- formation of Ge(OH)₃(ONH₂) and Ge(OH)₄ from NH₂OH and Ge(OH)₃(OGe(OH)₃) in an aqueous medium, undissociated molecules at 1 mol/L in pure water, no explicit solvent: LC-ωPBE-D3(BJ)/SMD//B3LYP-D4 (remark: checked against only a few measurements) Gibbs free energy of reaction at 25 °C 8.6 kJ mol⁻¹
- 2H-WSe2 (P63/mmc) with N on 6.25% of the Se sites (2.0×10²¹ cm⁻³), bulk layered crystal, periodic array of neutral dopants, at the undoped r2SCAN+rVV10 lattice, no spin-orbit coupling: r²SCAN on r²SCAN+rVV10 geometries (remark: not checked against measurements; its carriers are neither clearly free nor bound) ΔEC on doping, lowest sublevel of the split edge 0.097 eV, spectral weight of the lowest level of the split conduction band edge 43 %, energy of the second-lowest split conduction-band-edge level in the doped crystal relative to the undoped edge 0.272 eV, CB-edge spectral weight in the 2nd-lowest split level 19 %, dopant-induced energy shift of the third-lowest level arising from conduction-band-edge splitting 0.367 eV, spectral weight of the third-lowest level into which the conduction band edge splits 14 %
- amorphous InGaZnO₄ generated with a cooling rate of 270 K/ps, O atom (neighbours Ga at 1.91 Å (which has 4 O), Ga at 1.94 Å (5 O), In at 2.17 Å (4 O); 3.69 Å from the defect) at interstitial H (charge -1; as H on metal; nearest metals In at 1.8 Å, Zn at 2.1 Å, In at 2.8 Å, Ga at 3.1 Å and Zn at 3.3 Å): LAK ΔSCF on r²SCAN geometries (remark: not checked against measurements; a learned potential made the glass; usually not the lowest form at this charge; includes a lasting rearrangement of the glass; without the cell's charged background, about 0.2 eV higher per unit of positive charge) oxygen 1s core-level binding energy minus its mean value in the film without defects 0.04 eV
- amorphous Al2O3 with 7.2 OH per nm², reaction Mo(CO)6 → Mo(CO)5* + CO at a full inhibitor layer of trichloro(propyl)silane (bound by Si(nPr)Cl3 + H* → SiC3H7Cl2* + HCl; 2.7 per nm²), 1.11 nm² cell: r²SCAN+rVV10 (remark: one patch of a glass that a learned potential made; the slab has a lower form) Mo–O distance between the reacting atoms in the transition state 2.74 angstrom, Mo–C distance between the reacting atoms in the transition state 2.83 angstrom
- 180° (100) wall between ferroelectric domains of Pca21 orthorhombic Hf₀.₅Zr₀.₅O₂, with the tetragonal pattern kept and the polar layers in register, cations ordered in planes that alternate along b: LDA on r²SCAN+rVV10 geometries (remark: not checked against measurements) EDW 238.5 mJ/m², areal energy barrier for the whole domain wall to move by one step, oxygen not leaving its cation tetrahedron 99.0 mJ/m²
- AgCl in its bulk form (space group Fm-3m), etch reaction AgCl(s) + SMe2(g) → AgCl(SMe2)(g): HSE06-D3(BJ)//r²SCAN+rVV10 (remark: only r2SCAN+rVV10 has a lab check's verdict) overall reaction energy per removed atom 1.03 eV
- bare NiSi(010), in the setting Pnma, whose b is the shortest axis, surface Si atom (bonded to 4 Ni and Si, and to Si of the adsorbate; 0.1 Å above the adsorbate-free surface's top heavy atom) beside intact adsorbed SiCl4, coverage 0.89 per nm²: r²SCAN on r²SCAN+rVV10 geometries (remark: the thin slab distorts; the surface is metastable, as it has a lower form; at best metastable, as a reacted form is lower) ground-state partial charge on Si from Bader analysis 0.44 e, net Bader charge of the core-ionized silicon atom, core-hole charge included -0.60 e
- gas-phase ion-pair formation e⁻ + InMe2(NMe2) → InMe(NMe2)⁺ + CH3⁻ + e⁻: CCSD(T)//ωB97X-D3(BJ) (remark: not checked against measurements) reaction threshold energy from thermochemistry at 0 K 8.82 eV
- α-quartz SiO2 (space group P3221), C on O's site, charge 0, C1 symmetry, atom: the defect's C, with 2 Si as neighbours: DFT (r2SCAN) largest eigenvalue of the on-site force-constant matrix (all other atoms held fixed) 44.1 eV/Å², middle eigenvalue of the on-site force-constant matrix with all other atoms held fixed 9.11 eV/Å², on-site force constant along the softest direction (all other atoms fixed) 4.49 eV/Å²
- single Ge-for-Mo substitution in the uppermost atomic plane of Mo(110): rev-vdW-DF2 (remark: this method missed its lab check on pure metals) formation energy of substitutional Ge on the Mo site (referenced to the elemental solids) -1.54 eV, segregation energy relative to the equivalent site 4.4 Å below the surface (negative if this site is favored) -1.59 eV
- LiF in its bulk form (space group Fm-3m), etch reaction LiF(s) + CH4(g) → Li(CH3)(g) + HF(g): HSE06-D3(BJ)//r²SCAN+rVV10 (remark: only r2SCAN+rVV10 has a lab check's verdict) overall reaction energy per removed atom 5.69 eV
- clean GaAs(110), reaction SiH4(g) → SiH3* + H* (dissociative adsorption; SiH3 goes to the As atom and H to the Ga atom) at two top atoms that surface each other across a trough (bare Ga and bare As), 1.35 nm² cell: transition-state theory on r²SCAN+rVV10 (remark: this method missed its lab check on barriers) common logarithm of the barrier-crossing frequency per free site, in s⁻¹, from the gas at 1 Torr and 400 °C 0.0, common logarithm of the barrier-crossing frequency per free site, in s⁻¹, from the gas at 1 Torr and 550 °C 0.4, common logarithm of the barrier-crossing frequency per free site, in s⁻¹, from the gas at 1 Torr and 700 °C 0.7, log10 of the rate coefficient in s⁻¹ for crossing the barrier out of the adsorbed state at 400 °C 7.0, log10 of the rate coefficient in s⁻¹ for crossing the barrier out of the adsorbed state at 550 °C 7.7, log10 of the rate coefficient in s⁻¹ for crossing the barrier out of the adsorbed state at 700 °C 8.2
- pristine Ru(0001), reaction [C6H15O3Si]* + Hf(OtBu)4 → OtBu* + [C6H15O3Si]Hf(OtBu)3* (Hf(OtBu)4 = tetrakis(tert-butoxo)hafnium) at a full inhibitor layer of trimethoxy(propyl)silane (bound by Si(nPr)(OMe)3 → SiC6H15O3* + ½ H2; 1.9 per nm²), 1.57 nm² cell: optB88-vdW//r²SCAN+rVV10 (remark: not checked against measurements; a structure isn't fully relaxed; from a constrained structure, not a true saddle) TS energy relative to separated reactants 1.71 eV, energy barrier with respect to the adsorbed state 3.04 eV
- P in place of one Ir atom in the top plane of the Ir(111) surface: RPBE on rescaled rev-vdW-DF2 geometries (remark: the same calculation in rev-vdW-DF2 missed its lab check on pure metals) formation energy of substitutional P at the Ir site relative to PH₃(g) − 3/2 H₂(g) and Ir(s) -0.02 eV, segregation energy relative to the equivalent site 4.4 Å below the surface (negative if this site is favored) -1.47 eV
- tetragonal NiCaGeH (space group P4/nmm, no. 129), r2SCAN structure: hybrid DFT (HSE06) a-axis ρ₀λ figure of merit in the constant-mean-free-path approximation 10.9 ×10⁻¹⁶ Ω m², ρλ along the c axis at constant λ 213 ×10⁻¹⁶ Ω m², resistivity times electron mean free path (same λ for all states, from the directional mean of the conductivity) 15.9 ×10⁻¹⁶ Ω m²
- gaseous Zn(EtCp), name: (ethylcyclopentadienyl)zinc: ωB97M-V//ωB97X-D3(BJ) contribution of zinc 4s atomic orbitals to the molecular orbital holding the excess electron in the dissociated anion 88 %, contribution of carbon 2p atomic orbitals to the molecular orbital holding the excess electron in the dissociated anion 9 %, ⟨r²⟩^(1/2) of the extra electron's orbital in the dissociated anion 2.0 angstrom
- a-Ta₂O₅ with a surface OH coverage of 4.7 per nm², reaction O-H* + Ru(EtCp)2 → O-Ru(EtCp)* + EtCpH (Ru(EtCp)2 = bis(ethylcyclopentadienyl)ruthenium) at a full inhibitor layer of aniline (bound by aniline + OH* → C6H6N* + H2O; 3.9 per nm²), less one molecule per cell,, 1.27 nm² cell, gas at 10 Pa: transition-state theory on ωB97M-V//r²SCAN+rVV10 (remark: not checked against measurements; crowded by its periodic images; from a constrained structure, not a true saddle; one patch of a glass that a learned potential made; the slab has a lower form; with estimated vibrations) activation energy for reaction out of the adsorbed state from the Arrhenius equation at 250 °C 1.24 eV, common logarithm of the forward reaction rate coefficient (per second, from the adsorbed state) at 250 °C 0.1, log10 of the forward rate per site in s⁻¹ at 250 °C, ignoring the reverse reaction -7.0
- hydroxylated (-111) surface of monoclinic HfO₂ with 2.3 terminal and 2.3 bridging OH groups per nm², C atom (bonded to H, 2 C and Zr; one of 5 alike) of intact adsorbed ZrCp(NMe2)3, coverage 0.76 per nm²: HSE06 ΔSCF on r²SCAN+rVV10 geometries (remark: not checked against measurements) core-level C 1s binding-energy shift (relative to C bonded to H, 2 C and Zr in gaseous ZrCp(NMe2)3) 0.18 eV
- a free-standing (100) film of 6 cation layers cut from brookite (Pbca) TiO2, indexed on a 9.2 × 5.4 × 5.1 Å cell, with 3 HF taken up on each face per 28 Å² cell: one-shot HSE06 on r²SCAN+rVV10 orbitals and geometries (remark: not checked against measurements; some molecules are loosely bound and turn easily; sensitive to the arrangement of H; one-shot gaps come out too wide in this compound; the k-mesh can miss a band edge) average electron affinity (EA) of the top and bottom surfaces 4.30 eV, theoretical bandgap energy (counting any surface states) 4.47 eV
- MoOF₄ + SiH₂Cl₂ → MoOClF₃ + SiH₂ClF (gas-phase ligand exchange): transition-state theory with Eckart tunneling on PW6B95-D3(BJ)//ωB97X-D3(BJ) (remark: not checked against measurements) base-10 logarithm of the limiting high-pressure rate constant k∞ in cm³ molecule⁻¹ s⁻¹ at 100 °C -21.4, base-10 logarithm of the limiting high-pressure rate constant k∞ in cm³ molecule⁻¹ s⁻¹ at 200 °C -20.0, base-10 logarithm of the limiting high-pressure rate constant k∞ in cm³ molecule⁻¹ s⁻¹ at 300 °C -19.0, base-10 logarithm of the limiting high-pressure rate constant k∞ in cm³ molecule⁻¹ s⁻¹ at 400 °C -18.2
- tetragonal (P42/nmc) Hf0.5Zr0.5O2 with Ba on 3.12% of the cation sites and compensating vacancies on 1.56% of the O sites, clamped to the polar phase's (111) plane at -3% biaxial strain, in its own lowest orientation, one quasi-random Zr16Hf15BaO63 cell: DFT (LDA) (remark: not checked against measurements; the tetragonal cell is distorted, and is tetragonal only on average) average high-frequency dielectric constant ε∞ 5.17
- free-standing Hf₀.₅Zr₀.₅O₂ slab (parent phase: non-polar orthorhombic Pbcn, orientation: (001), cation layers: 6), indexed on a 5.0 × 5.7 × 5.2 Å cell, Hf and Zr in alternate planes, with 2 H2O taken up on each face per 28 Å² cell: r²SCAN on r²SCAN+rVV10 geometries (remark: the same calculation in r2SCAN+rVV10 missed its lab check) specific surface energy (mean of both faces, relative to the crystal and free H2O at 0 K) -0.24 J/m², adsorption energy per H₂O relative to the bare film (negative if favorable) -1.725 eV
- dimerized Si(100)-(2×1) surface saturated with one H atom per dimer atom, reaction Si-H* + Si2H6 → Si-SiH3* + SiH4, 1.18 nm² cell, gas at 10 Pa: transition-state theory on optB88-vdW//r²SCAN+rVV10 (remark: r2SCAN+rVV10 missed its lab check on sticking probabilities) activation energy for reaction out of the adsorbed state from the Arrhenius equation at 250 °C 2.21 eV, common logarithm of the forward reaction rate coefficient (per second, from the adsorbed state) at 250 °C -8.9, log10(k_rev/s⁻¹) at 250 °C -11.1, log10 of the reactive uptake coefficient at 250 °C -21.1
- gas-phase dissociative electron attachment e⁻ + TeH(OSiMe3) → Te(OSiMe3) + H⁻: B2GP-PLYP-D3(BJ)//ωB97X-D3(BJ) (remark: not checked against measurements) reaction threshold energy from thermochemistry at 0 K 1.98 eV
- non-crystalline In–Ga–Zn oxide with [In]:[Ga]:[Zn] = 5:1:6, H atom (neighbours Zn at 1.66 Å (which has 3 O), In at 2.03 Å (4 O); nearest O at 2.59 and 2.62 Å) at interstitial H (charge -1; as H on metal; nearest metals Zn at 1.7 Å, In at 2.0 Å, In at 2.6 Å, Zn at 3.0 Å and Ga at 3.1 Å): DFT (r2SCAN) (remark: such values missed their lab check, which had only other elements; a learned potential made the glass; usually not the lowest form at this charge) quadrupolar coupling C_Q(²H) 0.057 MHz, electric field gradient asymmetry parameter 0.35
- protolytic cleavage of a ligand from WCl₅ by (CH₃)₂NNH₂ yielding W(CH₃N(CH₃)NH)Cl₄ and HCl in the gas phase: ωB97X-D3(BJ) entropy of activation at 298 K with respect to the free reactants (doublet channel, 1 bar standard state) -193.0 J/(mol K), zero-point vibrational energy contribution to the enthalpy of activation from separated reactants along the doublet path -6.0 kJ mol⁻¹
- the gas-phase reaction MoEt6 + H2O → MoEt5(OH) + C2H6: transition-state theory on r²SCAN-D4//PBE0-D3(BJ) (remark: not checked against measurements; the barrier from the reactants' complex may be much higher) lg(k′/s⁻¹) at 200 °C and 100 Pa coreactant partial pressure, pseudo-first-order -4.2, lg(k′/s⁻¹) at 300 °C and 100 Pa coreactant partial pressure, pseudo-first-order -3.1, lg(k′/s⁻¹) at 400 °C and 100 Pa coreactant partial pressure, pseudo-first-order -2.2
- H3SiNMe2 adsorbed on the clean Cu(100) surface, coverage 0.99 per nm², intact: r²SCAN+rVV10 (remark: this method missed its lab check) E_slab+ads − E_slab − E_ads,free -1.50 eV
- a 2-atom Ti cluster on bare wurtzite ZnO(10-10), lowest form found, including any reaction with the surface: r²SCAN+rVV10 (remark: may include a change of the surface itself; it reacts with the surface, and a lower structure may well be missing) shortest Ti-Ti internuclear distance in the cluster 2.95 angstrom, d_min(O_surf) 1.78 angstrom, net Bader charge of the cluster 4.16 e, Hirshfeld net spin population N↑ − N↓ of the cluster 0.9 μ_B, E_adh, frozen free-cluster reference (positive = bound) 13.22 eV
- aqueous cleavage of the Si-O bond of Si(OSi(OH)3)2F-OSi(OH)3 (a cluster model of SiO2) by OH⁻, 3 further explicit waters, etchant at 1 mol/L, associative path: r²SCAN-D4/SMD//B3LYP-D4 (remark: this method missed its lab check) ΔGRC relative to isolated reactants (T = 25 °C) -62.1 kJ mol⁻¹, ΔG_TS1 referenced to the separate reactants (Si–O bond making and H transfer, T = 25 °C) -4.1 kJ mol⁻¹, ΔG(separated reactants → intermediate adduct) at 25 °C -39.5 kJ mol⁻¹, relative free energy of TS2 at 25 °C (Si-O cleavage, separated reactants taken as zero) -15.7 kJ mol⁻¹, ΔG(separated reactants → product complex) at 25 °C -55.3 kJ mol⁻¹
- As monomer on bare InAs(110): HSE06//r²SCAN+rVV10 (remark: the same calculation in r2SCAN+rVV10 missed its lab check on barriers; probably depends on the cell's size) Ed (hopping, easiest direction) 1.031 eV
- the gas-phase reaction Ga(hfac) → Ga + hfac, hfac: hexafluoroacetylacetonato: PBE0-D3(BJ) (remark: not checked against measurements) bond-breaking enthalpy at 298 K 439.5 kJ mol⁻¹, reaction entropy ΔSr (298 K, 1 bar) 146 J/(mol K)